DFT results

## clean (110) surface of tungsten, reaction HfCp(NMe2)3 → C11H22HfN3* + H* (by C-H scission; HfCp(NMe2)3 = (cyclopentadienyl)tris(dimethylamido)hafnium) at a full inhibitor layer of C6H6 (bound by C6H6 → C6H5* + ½ H2; 2.7 per nm²), 1.48 nm² surface unit cell
r2SCAN+rVV10 results
remark: not checked against measurements; a product has no bond to the surface, and might desorb
ΔE, separated reactants → adsorbed products: 0.20 eV

## reaction MoO2(acac)2(g) + chd(g) → Mo(s) + C6H6(g) + 4 CH3CHO(g) + 2 CO(g), acac: acetylacetonate, chd: 1,3-cyclohexadiene
ωB97M(2) with measured sublimation enthalpies results
remark: the same calculation in ωB97M-V missed its lab check
ΔH$_{rxn}$(298 K): 3.54 eV

## α-cristobalite SiO$_2$(101) with a single-silanol density of 4.9 nm⁻², band of the torsion of OH bonded to Si (mixed with the Si-O stretch of OH bonded to Hf and Si; bend of OH bonded to Hf; one mode per cell) at the reacting site after the step O-HfCl3* + H2O → O-HfCl2(OH)* + HCl (earlier: HfCl4 binds at O-H and loses Cl as HCl), 1.6 nm² supercell
r2SCAN+rVV10 results
remark: the product may have lower forms
contribution of the assigned motion to the band: 31 %

## oxygen-deficient Ga-doped rutile TiO$_2$ (2 Ti-site Ga and 1 O vacancy in 8 f.u.), (101) epilayer commensurately strained on SnO$_2$, most stable atomic arrangement identified, sp. gr. P1
LDA results
remark: not checked against measurements; for one orientation of the dopants
calculated E$_{gap}$: 2.2 eV

## alpha-Al$_2$O$_3$ (space group R$\bar{3}$c, No. 167), H-vacancy pair (H$_\text{i}$–V$_\text{O}$), charge +1, C2 symmetry, local vibrational mode: the 2nd highest of 3
PBEsol at r2SCAN's lattice results
remark: the H fills the vacancy
harmonic vibrational wavenumber: 1111 cm^-1

## wurtzite AlN (space group P63mc), Co on Al's site
HSE06 results
minimum Co–N interatomic distance in charge state -2: 2.03 Å
displacement of Co from the lattice site in charge state -2: 0.07 Å

## monoclinic HfO$_2$ (space group P2$_1$/c, No. 14), substitutional W impurity at the Hf site (WHf), charge +1, spin 1/2, about C1 symmetry, nucleus: Hf with 7 O at 2.04 to 2.28 Å, 3.41 Å from the atom with the most spin
r2SCAN on HSE06 geometries results
remark: hardly checked against measurements for such a metal; the isotropic part lacks core polarization
isotropic hyperfine coupling constant of ¹⁷⁷Hf: 6.27 MHz
axial part (A∥ − A$_{iso}$)/2 of the ¹⁷⁷Hf hyperfine tensor: 0.61 MHz

## InGaZnO$_4$ (amorphous, low density, 4.75 g/cm³), Ga atom (bonded to 4 O; 3.52 Å from the defect) at an O vacancy (charge +2; the missing O was bonded to 1 In and 2 Ga; nearest metals Ga at 1.9 Å, Ga at 2.0 Å, In at 2.4 Å, Ga at 3.3 Å and Ga at 3.5 Å)
HSE06 on r2SCAN geometries results
remark: such values missed their lab check; a learned potential made the glass
⁷¹Ga quadrupolar coupling constant C_Q: -36.7 MHz